Task: estimate the r2SCAN result for ScVGeH (I4/mmm).
Answer: electrical resistivity at 300 K 22.5 μΩ cm

Q: What does PBEsol give for protactinium nitride (Fm-3m, no. 225)?
A: The electrical resistivity at 300 K is 2.5 μΩ cm.

Q: What does r2SCAN give for CaTi2N3 (Immm)?
A: The electrical resistivity at 300 K is 48.4 μΩ cm.

Task: estimate the r2SCAN result for TiNbB2 (Amm2, no. 38).
Answer: electrical resistivity at 300 K 13.6 μΩ cm